Simulation summary

Q: What does PBEsol (partly with r²SCAN force constants) + T-matrix and Boltzmann transport give for As on O's site in wurtzite BeO (space group P63mc) (charge -1, no free-carrier scattering, averaged over directions) (remark: the same calculation in r2SCAN missed its lab check on dopants that give free carriers; the defect's scattering is probably a little low; the change in the bonds probably reaches beyond the atoms calculated)?
A: The threshold defect concentration (lowering the lattice thermal conductivity at 300 K by 10%) is 4.5e+18 cm⁻³ and the threshold defect concentration (lowering the lattice thermal conductivity at 300 K by 50%) is 5.4e+19 cm⁻³.

Q: What does rev-vdW-DF2 give for the reaction Mo((CH3)3CN)2(N(CH3)2)2* → Mo(CH3C(CH2)(CH3)N)((CH3)3CN)(N(CH3)2)2* + H* on Mo(110) precovered with 4.6 H per nm² (lateral cell area: 1.75 nm²)?
A: The C-H distance in the transition state (breaking bond) is 1.56 Å, the magnitude of the transition state's imaginary frequency (rigid slab) is 1112 cm-1, the net Bader charge on the adsorbate in the transition state is -1.86 e and the zero-point correction to the forward barrier is -0.17 eV.

Q: What does LAK on r²SCAN geometries give for an O atom (neighbours Ga at 1.85 Å (which has 3 O), Ga at 1.88 Å (5 O), Zn at 2.11 Å (4 O), Zn at 2.14 Å (5 O); 3.43 Å from the defect) at an O vacancy (charge +1; the missing O was bonded to 1 In, 1 Ga and 1 Zn; nearest metals Ga at 1.9 Å, Zn at 2.1 Å, Zn at 2.6 Å, In at 3.0 Å and Ga at 3.7 Å) in amorphous oxide with a metal composition of In:Ga:Zn = 2:1:2 (remark: a learned potential made the glass; this form is never the stable one in HSE06)?
A: The net s spin on the atom (in its PAW sphere) is 0.004 electrons and the net p spin on the atom (in its PAW sphere) is 0.058 electrons.

Task: estimate the rev-vdW-DF2 result for CCHCHCHC surface species on a TaSi2(10-12) slab with silicon termination.
Answer: shortest bond from adsorbate C to surface Si 1.84 Å, shortest bond from adsorbate C to surface Ta 2.19 Å, longest C-C bond length within the adsorbate 1.52 Å and C-H bond length within the adsorbate 1.10 Å

Task: estimate the r²SCAN result for chlorine interstitial (Cl_i) in amorphous Ga-Zn oxide with Ga:Zn = 1:2 (at a site where it rests at charge -1 as a chloride ion, with Cl bonded to Zn at 2.27 Å, Fermi level at the conduction band minimum, against ½Cl2) (remark: a learned potential made the glass; not checked against measurements; one site in one model).
Answer: formation energy (charge -1) -1.83 eV

Q: What does a collision-limit estimate on ωB97M-V//PBE0-D3(BJ) give for the gas-phase reaction Mo(NtBu)2(OH)2 → Mo(NtBu)2(OH) + OH (remark: not checked against measurements)?
A: The log10 of an upper bound on the high-pressure rate constant in s⁻¹ (200 °C) is -27.2, the log10 of an upper bound on the high-pressure rate constant in s⁻¹ (300 °C) is -19.2 and the log10 of an upper bound on the high-pressure rate constant in s⁻¹ (400 °C) is -13.5.

Q: What does transition-state theory on optB88-vdW//r²SCAN+rVV10 give for the reaction [C5H9O2]* + Ru(tmm)(CO)3 → [C5H9O2]Ru(tmm)(CO)2* + CO (Ru(tmm)(CO)3 = tricarbonyl(trimethylenemethane)ruthenium) at a full inhibitor layer of pivalic acid (bound by tBuCOOH → C5H9O2* + ½ H2; 3.9 per nm²), less one molecule per cell, on TiN(100) (clean surface) (in-plane cell area 1.78 nm², pressure of the gas 10 Pa) (remark: not checked against measurements; from a constrained structure, not a true saddle; the final products' energy is unknown; with estimated vibrations)?
A: The log10 of the net rate per site in s⁻¹, ignoring competing reactions (150 °C) is -64.4, the log10 of the net rate per site in s⁻¹, ignoring competing reactions (250 °C) is -52.5 and the log10 of the net rate per site in s⁻¹, ignoring competing reactions (350 °C) is -44.5.

Q: What does HSE give for a native silicon interstitial (Si_i) in 4H-SiC (total magnetic moment 1 μB for q = -1 and 0 μB for q = -2) (remark: one charge is never the lowest (negative U); the carrier changes its orbital on the way; such barriers missed their lab check, and real ones can be far lower)?
A: The classical capture barrier from the configuration-coordinate curves (electron capture at charge -1) is 0.03 eV and the Marcus capture barrier (electron capture at charge -1) is 0.02 eV.

Q: What does r²SCAN+rVV10 give for HexSH adsorbed on bare α-MoO3(010) (0.77 intact molecules per nm²) (remark: the gap nearly closes, so it's sensitive to the cell and method)?
A: The deformation energy of the surface is 0.02 eV, the deformation energy of the adsorbate is 0.03 eV, the interaction energy of the deformed adsorbate and surface is -0.58 eV and the nonlocal dispersion term of the adsorption energy is -0.38 eV.

Q: What does r²SCAN give for Sc-doped, O-deficient tetragonal HfO2 (P42/nmc) with Sc on 6.25% of cation sites and compensating vacancies on 1.56% of O sites (on a (111) polar-phase template at -1% epitaxial strain, in its own energetically favored orientation, one Hf30Sc2O63 quasirandom configuration) (remark: not checked against measurements; the tetragonal cell is distorted, and is tetragonal only on average)?
A: The shortest edge of the pseudocubic cell is 5.086 Å, the middle edge of the pseudocubic cell is 5.088 Å and the longest edge of the pseudocubic cell is 5.166 Å.

Task: estimate the RPBE//rev-vdW-DF2 result for dissociation of adsorbed Rh(CH2CHCHCH) into Rh* and CH2CHCHCH* on Rh(111) (remark: this method puts whole depositions too far uphill).
Answer: reaction energy (each species adsorbed separately) 0.22 eV

Q: What does PBE0-D3(BJ)/SMD//B3LYP-D4 give for the aqueous wet-etch step in which water breaks the Si-Br bond of the post-halogen-etch silicon model cluster SiH(SiH3)2-Br (+3 explicit H2O, pure H2O, direct, no adduct, not the lowest path found) (remark: this method missed its lab check; rough, as a constrained structure stands in for a saddle)?
A: The Gibbs energy barrier at 25 °C (largest rise from the reactants or any minimum reached first) is 26.1 kJ/mol.

Task: estimate the LAK + Landauer transport result for the MnP-type NiSi(010) / one sheet of h-BN / MnP-type NiSi(010) junction (layers listed bottom up, coincidence at 3:16:3 surface cells, strain ≤ 2%, successive twists 10° then 10° between close-packed directions, zigzag direction for the 2D sheet) (remark: the same calculation in r2SCAN missed its lab check on sharp joins of pure metals; an idealized interface; a layer is distorted or partly rebuilt; a lower structure may exist).
Answer: specific resistance 37.2 fΩ m², mean electron reflection probability 95.6 % and Landauer conductance per area 0.02569 ×10¹⁵ S/m²

Task: estimate the r²SCAN + Landauer transport result for the Σ29 (423)[11-2] symmetric tilt grain boundary in CsCl-type RhAl (remark: this method missed its lab check on pure metals' clean boundaries; may not be converged).
Answer: specific resistance 2.98 fΩ m², mean electron reflection probability 55.7 % and Landauer conductance per area 0.1871 ×10¹⁵ S/m²

Task: estimate the transition-state theory on r²SCAN+rVV10 result for the reaction Si-H + H2S → Si-SH + H2 of one molecule with one Si-H bond in hydrogenated amorphous silicon nitride (SiN:H) with 20% H (modelled as Si44N62H26) (at one 1.48 Å bond picked for a low product, with the attacked Si bonded to 1 H and 3 N, and the leaving H to 1 Si) (remark: not checked against measurements; the glass is a bond-switching model; no tunnelling or back reaction).
Answer: log10 of the prefactor in s⁻¹ (including the zero-point term, 25 °C) 13.3, log10 of the rate constant in s⁻¹ (once the molecule is beside the bond, 400 °C) -2.5, log10 of the rate per bond in s⁻¹ (in equilibrium with the gas at 1 bar, 400 °C) -4.3, log10 of the prefactor in s⁻¹ (including the zero-point term, 400 °C) 12.4, log10 of the rate constant in s⁻¹ (once the molecule is beside the bond, 900 °C) 3.6 and log10 of the rate per bond in s⁻¹ (in equilibrium with the gas at 1 bar, 900 °C) 0.1

Task: estimate the rev-vdW-DF2 result for the reaction Ir(EtCp)(cod)* → Ir(cod)* + (EtCp)* on Ir(111) precovered with 0.6 (EtCp) per nm² (1.61 nm² cell, cod: 1,5-cyclooctadiene) (remark: this method missed its lab check on clean surfaces' barriers; a lower path, on which other bonds change too, may exist; the saddle is mainly another motion than the bond's breaking; it binds differently on the clean surface; the clean surface's value is doubtful).
Answer: energy of the transition state less that on the clean surface, both relative to the gas 0.35 eV

Q: What does scalar-relativistic r²SCAN give for the cobalt–tin neutral-atom pair in isolation (lowest electronic state identified)?
A: The energy of the next electron configuration found above the lowest (1.8 Å apart) is 0.64 eV, the energy of the next electron configuration found above the lowest (2 Å apart) is 0.60 eV and the energy of the next electron configuration found above the lowest (2.2 Å apart) is 0.41 eV.

Task: estimate the LDA on r²SCAN+rVV10 geometries result for a substrate-free Hf0.5Zr0.5O2 film with a thickness of 8 cation layers, cut parallel to the (011) plane of the polar Pca21 crystal (polarization along c, alternating Hf and Zr planes, 3 O replaced by NH per 37 Å² cell on each surface) (remark: not checked against measurements; it may have no barrier to the lower form; sensitive to the arrangement of H; only metastable).
Answer: vacuum level at the polarization's positive face minus that at its negative face -0.69 eV

Task: estimate the PBE0-D3(BJ)/SMD//B3LYP-D4 result for Si–O scission by 2 HF(aq) in the Si(OSiH3)2F-OSiH3 cluster representing SiO2 (microsolvated by 3 additional H2O, c(preassociated etchant) = 1 mol/L, associative path) (remark: this method missed its lab check; the change with temperature is unreliable).
Answer: log10 of the Eyring rate per bond in s⁻¹ (80 °C, 1 mol/L of preassociated etchant) 1.4

Q: What does ωB97M-V//ωB97X-D3(BJ) give for the gas-phase dissociative ionization e⁻ + Ru(iPrCp)2 → Ru(iPrCp)⁺ + iPrCp + 2 e⁻ (remark: not checked against measurements)?
A: The thermochemical threshold energy at 0 K is 11.47 eV.

Q: What does PBEsol ΔSCF on r²SCAN+rVV10 geometries give for a surface O atom (bonded to 2 Al, and to B of the adsorbate; 0.3 Å below the adsorbate-free surface's top heavy atom) beside intact adsorbed BCl3 on amorphous Al2O3 with 7.2 F per nm² (coverage 0.90 per nm²) (remark: its lab check passed, but had no case like this; one small patch, and a learned potential made the glass; the surface is metastable, as it has a lower form; partly dissociated, with a bond stretched by over 18%; at best metastable, as a reacted form is lower; a bond of the surface opens)?
A: The core-level O 1s binding energy (from the vacuum level of the adsorbate-free surface, calibrated to one measured line) is 538.31 eV and the core-level O 1s binding-energy shift (relative to the substrate's own line) is 0.57 eV.

Q: What does r²SCAN ΔSCF on r²SCAN+rVV10 geometries give for a surface Ti atom (bonded to 8 Si, and to Cl and Mo of the adsorbate; level with the adsorbate-free surface's top heavy atom) beside intact adsorbed MoO2Cl2 on bare TiSi2 (001) substrate (C54 phase) (surface coverage 0.64 nm⁻²) (remark: its lab check passed, but had no case like this; the thin slab distorts; the surface is metastable, as it has a lower form; partly dissociated, with a bond stretched by over 18%; at best metastable, as a reacted form is lower)?
A: The core-level Ti 2p3/2 binding-energy shift (relative to the substrate's own line) is 0.64 eV, the initial-state part of the Ti 2p3/2 shift (relative to the substrate's own line) is 0.91 eV and the final-state (screening) part of the Ti 2p3/2 shift (relative to the substrate's own line) is -0.27 eV.

Q: What does optB88-vdW//rev-vdW-DF2 give for WCl_ads + H_ads -> W_ads + HCl_ads on t-WSi2(112) (Si-terminated) (remark: this method puts whole depositions too far uphill)?
A: The reaction energy (each species adsorbed separately) is 2.83 eV.

Q: What does r²SCAN give for Mg substituting for Ga at the I2 intrinsic stacking fault on (0001) in hexagonal GaN (space group P6_3mc, hexagonal) (q = -1)?
A: The Bader charge of Mg (on the site nearest the fault plane) is 1.69 e, the distance from Mg to its nearest atom (on the site nearest the fault plane) is 2.031 Å, the Bader charge of Mg (far from the fault) is 1.70 e and the distance from Mg to its nearest atom (far from the fault) is 2.033 Å.